the gas-phase reaction Si(GeH3)F3 → SiF3 + GeH3
functional: PBE0-D3(BJ)
Si-Ge bond length to the leaving ligand in the reactant: 2.355 Å
sum of Wiberg-Mayer bond orders to the leaving ligand: 0.91
relaxed stretching force constant of the bond being broken: 173 N/m
total Bader charge of the departing ligand in the reactant complex: 0.07 e
electronic dissociation energy to unrelaxed fragments: 331 kJ mol⁻¹